DFT results

Task: estimate the PET-OMAD-S+D3(BJ) (machine-learned potential) result for rhombohedral InGa₆N₇ (indium gallium nitride) (space group R3m, no. 160).
Answer: stiffness matrix element C44 74.27 GPa, VRH Poisson's ratio 0.285, empirical-model Hv 13.38 GPa, longitudinal acoustic velocity (polycrystalline average) 6.799 km/s, transverse elastic wave velocity in the polycrystal 3.726 km/s and elastic-constant Debye temperature TD 544.3 K

Task: estimate the PET-OMAD-S (machine-learned potential) result for hexagonal zirconium monotelluride (space group P6̄m2, no. 187).
Answer: stiffness matrix element C44 103.3 GPa, VRH Poisson's ratio 0.235, longitudinal acoustic velocity (polycrystalline average) 4.886 km/s, transverse elastic wave velocity in the polycrystal 2.877 km/s and elastic-constant Debye temperature TD 331.9 K

Task: estimate the MACE-MPA-0 (machine-learned potential) result for tetragonal MgMnNi₂N (magnesium manganese nickel nitride) (space group P4/mmm, no. 123).
Answer: stiffness matrix element C44 62.21 GPa, VRH Poisson's ratio 0.305, longitudinal acoustic velocity (polycrystalline average) 6.057 km/s, transverse elastic wave velocity in the polycrystal 3.207 km/s and elastic-constant Debye temperature TD 472.0 K

Task: estimate the PET-OMat-S (machine-learned potential) result for tetragonal Hf-Co compound Hf₂Co (space group I4/mcm, no. 140).
Answer: stiffness matrix element C44 26.14 GPa, VRH Poisson's ratio 0.401, longitudinal acoustic velocity (polycrystalline average) 3.641 km/s, transverse elastic wave velocity in the polycrystal 1.480 km/s and elastic-constant Debye temperature TD 190.6 K